- SrSnS2 (space group P4/mmm, No. 123), 119Sn Mössbauer spectrum: r2SCAN+rVV10 chemical isomer shift of tin relative to SnO2 or CaSnO3 3.82 mm/s, Sn quadrupole splitting 0.02 mm/s, EFG tensor eigenvalue Vzz for Sn -0.23 ×10²¹ V/m², electric field gradient asymmetry η at the tin nucleus 0.00
- Be2SnGeP4 (space group I-4, No. 82), 119Sn Mössbauer spectrum: r2SCAN chemical isomer shift of tin relative to SnO2 or CaSnO3 1.62 mm/s, Sn quadrupole splitting 0.01 mm/s, EFG tensor eigenvalue Vzz for Sn -0.147 ×10²¹ V/m², electric field gradient asymmetry η at the tin nucleus 0.00
- Pd5SnP (space group P4/mmm, No. 123), 119Sn Mössbauer spectrum: r2SCAN chemical isomer shift of tin relative to SnO2 or CaSnO3 1.58 mm/s, Sn quadrupole splitting -0.24 mm/s, EFG tensor eigenvalue Vzz for Sn 2.86 ×10²¹ V/m², electric field gradient asymmetry η at the tin nucleus 0.00
- BaAu2Sn (space group R-3m), 119Sn Mössbauer spectrum: r2SCAN chemical isomer shift of tin relative to SnO2 or CaSnO3 1.93 mm/s, Sn quadrupole splitting 0.55 mm/s, EFG tensor eigenvalue Vzz for Sn -6.68 ×10²¹ V/m², electric field gradient asymmetry η at the tin nucleus 0.00
- Ni7SnSb2 (space group I4/mmm, No. 139), 119Sn Mössbauer spectrum: r2SCAN chemical isomer shift of tin relative to SnO2 or CaSnO3 1.31 mm/s, Sn quadrupole splitting 0.23 mm/s, EFG tensor eigenvalue Vzz for Sn -2.81 ×10²¹ V/m², electric field gradient asymmetry η at the tin nucleus 0.00
- GaSnI2Cl (space group Cmcm, No. 63), 119Sn Mössbauer spectrum: r2SCAN+rVV10 chemical isomer shift of tin relative to SnO2 or CaSnO3 4.13 mm/s, Sn quadrupole splitting -0.80 mm/s, EFG tensor eigenvalue Vzz for Sn 9.69 ×10²¹ V/m², electric field gradient asymmetry η at the tin nucleus 0.07
- Y6SnP3S2 (space group C2/m), 119Sn Mössbauer spectrum: r2SCAN chemical isomer shift of tin relative to SnO2 or CaSnO3 2.01 mm/s, Sn quadrupole splitting -0.91 mm/s, EFG tensor eigenvalue Vzz for Sn 10.7 ×10²¹ V/m², electric field gradient asymmetry η at the tin nucleus 0.33
- LiMnSnS4 (space group Imma), 119Sn Mössbauer spectrum: r2SCAN chemical isomer shift of tin relative to SnO2 or CaSnO3 1.09 mm/s, Sn quadrupole splitting -0.61 mm/s, EFG tensor eigenvalue Vzz for Sn 7.29 ×10²¹ V/m², electric field gradient asymmetry η at the tin nucleus 0.26
- La4Mg3Sn (space group R-3m, No. 166), 119Sn Mössbauer spectrum: r2SCAN chemical isomer shift of tin relative to SnO2 or CaSnO3 1.94 mm/s, Sn quadrupole splitting 0.10 mm/s, EFG tensor eigenvalue Vzz for Sn -1.24 ×10²¹ V/m², electric field gradient asymmetry η at the tin nucleus 0.00
- Hf4SnC2Bi (space group P-6m2, No. 187), 119Sn Mössbauer spectrum: r2SCAN chemical isomer shift of tin relative to SnO2 or CaSnO3 2.03 mm/s, Sn quadrupole splitting 2.35 mm/s, EFG tensor eigenvalue Vzz for Sn -28.4 ×10²¹ V/m², electric field gradient asymmetry η at the tin nucleus 0.00
- Mg2Ag4Sn (space group Immm, No. 71), 119Sn Mössbauer spectrum: r2SCAN chemical isomer shift of tin relative to SnO2 or CaSnO3 2.18 mm/s, Sn quadrupole splitting -1.47 mm/s, EFG tensor eigenvalue Vzz for Sn 17.0 ×10²¹ V/m², electric field gradient asymmetry η at the tin nucleus 0.51
- ZnSn (space group P63/mmc), 119Sn Mössbauer spectrum: r2SCAN chemical isomer shift of tin relative to SnO2 or CaSnO3 2.51 mm/s, Sn quadrupole splitting -0.35 mm/s, EFG tensor eigenvalue Vzz for Sn 4.25 ×10²¹ V/m², electric field gradient asymmetry η at the tin nucleus 0.00
- BaAu4Sn (space group Cmcm, No. 63), 119Sn Mössbauer spectrum: r2SCAN chemical isomer shift of tin relative to SnO2 or CaSnO3 1.89 mm/s
- Ag2CdSnS4 (space group Pc), 119Sn Mössbauer spectrum: r2SCAN+rVV10 chemical isomer shift of tin relative to SnO2 or CaSnO3 1.39 mm/s, Sn quadrupole splitting 0.07 mm/s, EFG tensor eigenvalue Vzz for Sn -0.74 ×10²¹ V/m², electric field gradient asymmetry η at the tin nucleus 0.63
- BaMnSn2Br8 (space group P-1, No. 2), 119Sn Mössbauer spectrum: r2SCAN+rVV10 chemical isomer shift of tin relative to SnO2 or CaSnO3 3.83 mm/s, Sn quadrupole splitting 1.13 mm/s, EFG tensor eigenvalue Vzz for Sn -13.5 ×10²¹ V/m², electric field gradient asymmetry η at the tin nucleus 0.25
- BaAgAu4Sn2 (space group R-3m), 119Sn Mössbauer spectrum: r2SCAN chemical isomer shift of tin relative to SnO2 or CaSnO3 2.22 mm/s, Sn quadrupole splitting 0.03 mm/s